DFT results

crystal  symmetry  method  remark  ΔE_mix vs. P4/mmm Sn₃GeTe₄ and P4/mmm Sn₃GeSe₄ [meV atom⁻¹]
orthorhombic Sn₆Ge₂Te₅Se₃  Immm  LDA  doubtful: it includes the strain energy of another functional's geometry  14.12
tetragonal Sn₆Ge₂TeSe₇  I4/mmm  r2SCAN  doubtful: the cell and its end members may not have kept one structure  -0.887